First-principles data

* CuNi3Y2Si4 (space group P-4m2, no. 115): DFT-r2SCAN electrons per atom (filled shells, Si 3p) 3.1, band centre from the Fermi level (filled shells, Si 3p) -3.62 eV
* Ru4YLa (space group R3m, no. 160): DFT-r2SCAN electrons per atom (filled shells, Ru 4d) 7.2, band centre from the Fermi level (filled shells, Ru 4d) -2.21 eV
* AlBiO3 (space group I4/mcm, no. 140): DFT-r2SCAN electrons per atom (filled shells, O 2p) 5.1, band centre from the valence band top (filled shells, O 2p) -2.71 eV
* GaCd2AgSe4 (space group Cm, no. 8): r2SCAN+rVV10 electrons per atom (filled shells, Ag 4d) 9.8, band centre from the valence band top (filled shells, Ag 4d) -3.34 eV, electrons per atom (filled shells, Cd 4d) 10, band centre from the valence band top (filled shells, Cd 4d) -8.53 eV, electrons per atom (filled shells, Ga 4s) 1.1, band centre from the valence band top (filled shells, Ga 4s) -7.68 eV
* Ga4Au2Ca (space group Pnma, no. 62): DFT-r2SCAN electrons per atom (filled shells, Au 5d) 9.5, band centre from the Fermi level (filled shells, Au 5d) -5.50 eV, electrons per atom (filled shells, Ga 4s) 1.3, band centre from the Fermi level (filled shells, Ga 4s) -6.33 eV, electrons per atom (filled shells, Ga 4p) 2.3, band centre from the Fermi level (filled shells, Ga 4p) -3.48 eV
* Ni2BiTe2 (space group R-3m, no. 166): r2SCAN+rVV10 electrons per atom (filled shells, Te 5s) 1.9, band centre from the Fermi level (filled shells, Te 5s) -11.68 eV, electrons per atom (filled shells, Te 5p) 4.2, band centre from the Fermi level (filled shells, Te 5p) -3.46 eV
* TlGdSe4 (space group P4/nbm): r2SCAN+rVV10 electrons per atom (filled shells, Tl 6s) 1.9, band centre from the valence band top (filled shells, Tl 6s) -4.90 eV, electrons per atom (filled shells, Tl 6p) 0.9, electrons per atom (filled shells, Gd 5d) 1.9, electrons per atom (filled shells, Gd 4f) 7.1, band centre from the valence band top (filled shells, Gd 4f) -5.29 eV
* Cs2S2O3 (space group P2_1/c, no. 14): DFT-r2SCAN electrons per atom (filled shells, Cs 5p) 6.0, band centre from the valence band top (filled shells, Cs 5p) -7.20 eV, electrons per atom (filled shells, S 3p) 3.0, band centre from the valence band top (filled shells, S 3p) -2.09 eV, electrons per atom (filled shells, O 2p) 4.9, band centre from the valence band top (filled shells, O 2p) -3.40 eV
* InZnIr2 (space group Fm-3m, no. 225): DFT-r2SCAN electrons per atom (filled shells, In 5p) 2.4, band centre from the Fermi level (filled shells, In 5p) -4.35 eV
* In2AgY2 (space group C2/m, no. 12): DFT-r2SCAN electrons per atom (filled shells, Y 4d) 1.9, band centre from the Fermi level (filled shells, Y 4d) -1.75 eV, electrons per atom (filled shells, Ag 4d) 9.7, band centre from the Fermi level (filled shells, Ag 4d) -5.16 eV, electrons per atom (filled shells, In 5s) 1.2, band centre from the Fermi level (filled shells, In 5s) -5.80 eV
* BaAgPoF (space group P4/nmm): r2SCAN+rVV10 electrons per atom (filled shells, F 2p) 5.7, band centre from the valence band top (filled shells, F 2p) -5.64 eV
* Sn2GaLa6 (space group P-62m, no. 189): DFT-r2SCAN electrons per atom (filled shells, Ga 4p) 2.2, band centre from the Fermi level (filled shells, Ga 4p) -1.10 eV, electrons per atom (filled shells, Sn 5s) 1.4, band centre from the Fermi level (filled shells, Sn 5s) -6.88 eV, electrons per atom (filled shells, Sn 5p) 3.0, band centre from the Fermi level (filled shells, Sn 5p) -1.55 eV
* CsAsTe2 (space group P21/c): r2SCAN+rVV10 electrons per atom (filled shells, Te 5s) 1.8, band centre from the valence band top (filled shells, Te 5s) -10.36 eV, electrons per atom (filled shells, Te 5p) 4.4, band centre from the valence band top (filled shells, Te 5p) -1.80 eV
* Mn2TlRbBr6 (space group C2/c, no. 15): r2SCAN+U+rVV10 electrons per atom (filled shells, Rb 4p) 6.0, band centre from the valence band top (filled shells, Rb 4p) -10.09 eV, electrons per atom (filled shells, Tl 6s) 2.0, band centre from the valence band top (filled shells, Tl 6s) -3.44 eV, electrons per atom (filled shells, Tl 6p) 0.9, electrons per atom (filled shells, Mn 3d) 5.2
* NiFeBaAs2 (space group I-4m2, no. 119): DFT-r2SCAN electrons per atom (filled shells, As 4s) 1.7, band centre from the Fermi level (filled shells, As 4s) -11.40 eV, electrons per atom (filled shells, As 4p) 4.2, band centre from the Fermi level (filled shells, As 4p) -3.51 eV
* In2MgI6 (space group R3, no. 146): r2SCAN+rVV10 electrons per atom (filled shells, In 5s) 1.5, band centre from the valence band top (filled shells, In 5s) -3.79 eV, electrons per atom (filled shells, In 5p) 1.3, electrons per atom (filled shells, I 5p) 5.3, band centre from the valence band top (filled shells, I 5p) -2.18 eV
* C26H24CoN2O12 (space group P-1, no. 2): r2SCAN+rVV10 electrons per atom (filled shells, N 2p) 3.4, band centre from the valence band top (filled shells, N 2p) -5.16 eV, electrons per atom (filled shells, H 1s) 0.5, band centre from the valence band top (filled shells, H 1s) -7.26 eV, electrons per atom (filled shells, Co 3d) 7.2, band centre from the valence band top (filled shells, Co 3d) -1.72 eV
* La4GeSi (space group C2/c, no. 15): DFT-r2SCAN electrons per atom (filled shells, Ge 4p) 2.8, band centre from the Fermi level (filled shells, Ge 4p) -1.94 eV, electrons per atom (filled shells, Si 3p) 2.9, band centre from the Fermi level (filled shells, Si 3p) -1.79 eV
* Y2Te3 (space group C2/m, no. 12): r2SCAN+rVV10 electrons per atom (filled shells, Y 4d) 1.9, electrons per atom (filled shells, Te 5s) 1.7, band centre from the valence band top (filled shells, Te 5s) -10.47 eV, electrons per atom (filled shells, Te 5p) 4.6, band centre from the valence band top (filled shells, Te 5p) -2.04 eV
* Ni2Sc3 (space group P-3m1, no. 164): DFT-r2SCAN electrons per atom (filled shells, Sc 3d) 1.9, band centre from the Fermi level (filled shells, Sc 3d) -1.76 eV, electrons per atom (filled shells, Ni 3d) 8.8, band centre from the Fermi level (filled shells, Ni 3d) -2.26 eV
* NdS (space group Fm-3m, no. 225): DFT-r2SCAN electrons per atom (filled shells, Nd 5d) 2.2, electrons per atom (filled shells, S 3p) 4.6, band centre from the Fermi level (filled shells, S 3p) -5.05 eV
* C14H10F4N2O4 (space group P-1, no. 2): r2SCAN+rVV10 electrons per atom (filled shells, C 2p) 2.4, band centre from the valence band top (filled shells, C 2p) -5.18 eV, electrons per atom (filled shells, H 1s) 0.6, band centre from the valence band top (filled shells, H 1s) -5.23 eV, electrons per atom (filled shells, O 2p) 4.6, band centre from the valence band top (filled shells, O 2p) -3.72 eV
* V4Cr2Se9 (space group C2/c, no. 15): DFT-r2SCAN electrons per atom (filled shells, Cr 3d) 4.8, band centre from the Fermi level (filled shells, Cr 3d) -2.41 eV, electrons per atom (filled shells, V 3d) 3.7, band centre from the Fermi level (filled shells, V 3d) -1.81 eV, electrons per atom (filled shells, Se 4p) 4.6, band centre from the Fermi level (filled shells, Se 4p) -3.22 eV
* C14H14N4O6 (space group P-1, no. 2): r2SCAN+rVV10 electrons per atom (filled shells, N 2p) 3.7, band centre from the valence band top (filled shells, N 2p) -6.17 eV
* Al5InSr4Ba (space group P-6m2, no. 187): DFT-r2SCAN electrons per atom (filled shells, Al 3p) 2.6, band centre from the Fermi level (filled shells, Al 3p) -2.28 eV
* IrNbHf2 (space group P4/mmm, no. 123): DFT-r2SCAN electrons per atom (filled shells, Hf 5d) 3.0, band centre from the Fermi level (filled shells, Hf 5d) -2.36 eV, electrons per atom (filled shells, Nb 4d) 4.3, band centre from the Fermi level (filled shells, Nb 4d) -1.53 eV, electrons per atom (filled shells, Ir 5d) 7.9, band centre from the Fermi level (filled shells, Ir 5d) -3.38 eV
* Pt4YSr2Ge3 (space group P-4m2, no. 115): DFT-r2SCAN electrons per atom (filled shells, Ge 4p) 3.1, band centre from the Fermi level (filled shells, Ge 4p) -3.50 eV
* rutile-type CoF2: r2SCAN+U electrons per atom (filled shells, Co 3d) 7.1, band centre from the valence band top (filled shells, Co 3d) -2.16 eV, electrons per atom (filled shells, F 2p) 5.7, band centre from the valence band top (filled shells, F 2p) -4.25 eV
* PtPdYLa (space group Amm2, no. 38): DFT-r2SCAN electrons per atom (filled shells, Pd 4d) 9.2, band centre from the Fermi level (filled shells, Pd 4d) -3.42 eV, electrons per atom (filled shells, Pt 5d) 9.0, band centre from the Fermi level (filled shells, Pt 5d) -3.41 eV
* In2Nd2BaO7 (space group P4_2/mnm, no. 136): DFT-r2SCAN electrons per atom (filled shells, In 5p) 0.7, band centre from the valence band top (filled shells, In 5p) -2.95 eV, electrons per atom (filled shells, O 2p) 5.0, band centre from the valence band top (filled shells, O 2p) -1.65 eV
* C10H7N5O2 (space group Cc, no. 9): r2SCAN+rVV10 electrons per atom (filled shells, N 2p) 3.1, band centre from the valence band top (filled shells, N 2p) -5.50 eV
* Na2BO4H4Cl (space group P4/nmm, no. 129): DFT-r2SCAN electrons per atom (filled shells, Cl 3p) 5.7, band centre from the valence band top (filled shells, Cl 3p) -1.54 eV